Computed values

According to DFT-r2SCAN, Ti5Si3O (P63/mcm) has a plasma energy ħω_p of 2.6 eV, a root mean square electron velocity on the Fermi surface of 0.28 ×10⁶ m/s, a Fermi-level density of states g(EF) summed over spin of 0.45 per eV per atom, an electron–phonon coupling constant λ of 0.28, a transport electron-phonon coupling constant of 0.29 and a λtr-weighted median phonon energy of 27 meV.
At the DFT-r2SCAN level, stannite-type copper zinc germanium sulfide (remark: signs depend on the cell's orientation) shows a piezoelectric stress coefficient e14 of -0.10 C m⁻² and a piezoelectric stress coefficient e36 of -0.03 C m⁻².
According to DFT-r2SCAN, PN2H (P212121) has a √⟨u²⟩ per Cartesian component for P at 0 K of 0.039 angstrom, a √⟨u²⟩ per Cartesian component for N at 0 K of 0.054 angstrom and a √⟨u²⟩ per Cartesian component for H at 0 K of 0.141 angstrom.
At the r²SCAN+rVV10 level, the strontium arsenide Sr2As (I4/mmm) (remark: without LO-TO splitting) shows a highest optical phonon frequency at Γ of 158 cm^-1.